DFT results

When Sr6Se3TeS2 (C2/m) (in the Ba6Se3TeS2 lattice) is calculated with r2SCAN0, the theoretical smallest direct gap is 4.141 eV.
We ran vdW-DF2 on SrGe2 (I4_1/amd) and found that its lowest zone-centre optic mode frequency (negative when imaginary) is -39.49 1/cm.
We ran SG4 on Li2Ba2SbBi (P-6m2) and found that its m_h* (harmonic average over directions) is 0.137 m_0, its shear modulus (VRH average) is 23.98 GPa, its Young's modulus E in the Hill approximation is 57.21 GPa, its second-order elastic constant C11 is 69.29 GPa and its second-order elastic constant C12 is 12.51 GPa.
We ran PET-OMAD-S (machine-learned potential) on Zn2Sn2Sb3P (C2) and found that its incompressibility is 50 GPa.